Simulation summary

HSE run on orthorhombic ordered Sn₁.₅Si₁.₅N₄ (Imm2, no. 44) finished: density = 6.194 g/cm³, mean distance to the nearest neighbour = 1.893 Å, lattice constant a = 5.912 Å, lattice constant b = 5.995 Å, lattice constant c = 8.357 Å, mean distance from Si to its 4 nearest neighbours = 1.887 Å
GGA-PBEsol run on orthorhombic Ca₃Sn₂O₇ (Cmc2₁, no. 36), nitrogen incorporated on the oxygen sublattice (N_O) (next to 2 Ca and 2 Sn), 1 in 14 finished: net spin moment of the cell = 1 μB, largest spin moment on one atom = 0.639 μB
N12-SX run on trigonal InAl₃As₃Sb (P3m1, no. 156), (11-20) surface, 10.4 Å film finished: electron affinity = 3.53 eV
r2SCAN+rVV10 run on monoclinic CaGa₄O₇ (C2/c, no. 15), lead incorporated on the gallium sublattice (Pb_Ga) (site 2 of 2), 1 in 8 finished: net spin moment of the cell = 1 μB, largest spin moment on one atom = 0.212 μB
optPBE-vdW run on triclinic GeSiC (P1, no. 1), neutral silicon antisite on the germanium site (Si_Ge) (site 4 of 4), 48-atom cell finished: density of states within about 0.4 eV of the Fermi level = 0.148 states/eV per atom
optB88-vdW run on chalcopyrite copper indium disulfide (I-42d, no. 122), rhodium incorporated on the copper sublattice (Rh_Cu), 1 in 8 (remark: doubtful: it includes the strain energy of another functional's geometry) finished: substitution energy = 1.61 eV
PET-OMAD-S (machine-learned potential) run on monoclinic SrRh₂As₂ (P2₁/c, no. 14), (100) surface, 8.4 Å film finished: surface energy = 0.84 J/m²
r²SCAN run on orthorhombic TiNb₂Si₆ (C222, no. 21), arsenic incorporated on the silicon sublattice (As_Si) (next to 4 Nb, 9 Si and 1 Ti), 1 in 24 finished: density of states within about 0.4 eV of the Fermi level = 0.287 states/eV per atom
BEEF-vdW run on tetragonal Fe₂PtNi (I4/mmm, no. 139), (100) surface, 7.3 Å film (remark: doubtful: it includes the strain energy of another functional's geometry) finished: surface energy = 2.21 J/m²
mBJ run on trigonal YSnSbO₆ (P-31m, no. 162) finished: electron effective mass = 0.71 electron masses
r²SCAN run on rhombohedral Mg₄Au₃Cu (R-3m, no. 166), gallium incorporated on the gold sublattice (Ga_Au) (14-fold site), 1 in 12 finished: lattice constant a = 4.576 Å, lattice constant c = 22.50 Å, mean distance from the doped site to its 14 nearest neighbours = 2.994 Å, change in volume per atom = 0.244 %
r²SCAN run on monoclinic PtNi₂ (C2/m, no. 12), (010) surface, 7.3 Å film finished: density of states within about 0.2 eV of the Fermi level = 1.165 states/eV per atom, spin polarisation near the Fermi level = -75.20 %, largest spin moment on one atom = 0.975 μB
PET-OMAD-S (machine-learned potential) run on rhombohedral Sc₂SbTe (R-3m, no. 166), neutral antimony-site vacancy (V_Sb), 28-atom cell, from the pure elements finished: formation energy = 3.48 eV
BEEF-vdW run on orthorhombic AgInS₂ (silver indium disulfide) (Pmn2₁, no. 31), (100) surface, 8.2 Å film (remark: doubtful: it includes the strain energy of another functional's geometry) finished: surface energy = 0.29 J/m²
MS2 run on rhombohedral KCaBr₃ (potassium calcium bromide) (R-3, no. 148), (10-11) surface, 12.5 Å film finished: electron affinity = 1.64 eV
GGA-PBEsol run on Si2CGe (Cm), neutral Si vacancy (site 3 of 8), 48-atom cell finished: density of states within about 0.4 eV of the Fermi level = 0.210 states/eV per atom